Task: estimate the dielectric-dependent r2SCAN hybrid on r2SCAN geometries result for the non-dissociated 60° dislocation in cubic ZnSe (F$\bar{4}$3m, #216) (b = 1/2⟨110⟩, line direction ⟨110⟩, slip plane (111), lowest-energy core found, periodic dislocation dipole, core separation 19 Å) (remark: the same calculation in HSE06 missed its lab check; the cell has little or no gap, so it may not be converged).
Answer: energy of the highest occupied state above the bulk valence band maximum, taken over both cores, for a bulk band gap of 2.83 eV 0.53 eV and lowest unoccupied level relative to the bulk VBM (over both cores, bulk band gap 2.83 eV) 0.82 eV